DFT results

orthorhombic Ir<sub>4</sub>WV<sub>3</sub> (space group Pmmm) | r2SCAN | formation energy per atom: -0.48 eV/atom
tetragonal Zn<sub>5</sub>YBa<sub>4</sub> (space group P4/mmm) | r2SCAN | Ba 5d contribution to N(E<sub>F</sub>) in states per eV per Ba atom: 0.89 | Y 4d contribution to N(E<sub>F</sub>) in states per eV per Y atom: 1.22 | Zn 3d contribution to N(E<sub>F</sub>) in states per eV per Zn atom: 0.008
Ca4Pd3Ga (space group Pmm2) | r2SCAN | reflectivity (450 nm): 49 % | reflectivity (550 nm): 59 % | reflectivity (633 nm): 60 % | reflectivity (650 nm): 60 %
monoclinic CrIn<sub>2</sub>KCl<sub>6</sub> (space group P2<sub>1</sub>/c) | r²SCAN+U+rVV10 | m<sub>h</sub>* (∥ c): 2.0 m₀ | effective mass of holes in the b direction: 2.8 m₀ | m<sub>h</sub>* normal to the bc plane: 3.5 m₀
monoclinic Cu<sub>4</sub>Ni<sub>3</sub>Hf<sub>2</sub> (space group C2/m) | r2SCAN | formation energy per atom: -0.32 eV/atom
Fe3Co2Ir (space group Cmmm) | r2SCAN | average QTAIM atomic volume of Fe: 10.5 Å^3 | average QTAIM atomic volume of Co: 11.9 Å^3 | average QTAIM atomic volume of Ir: 18.1 Å^3
MnNi5 (space group Cmmm) | r2SCAN | ε<sub>1</sub> at 633 nm: -7.9 | ε<sub>2</sub> at 633 nm: 26
monoclinic UPb<sub>3</sub>Li<sub>2</sub>S<sub>6</sub> (space group C2/m) | r2SCAN | computed minimum direct energy gap: 0.98 eV | bandgap calculated with spin–orbit coupling (SOC): 0.74 eV